Simulation summary

Compound & Space group & Method & Net moment [μB/atom] \\
\hline
TiFeOsSi & P4/nmm & r2SCAN & 0.00 \\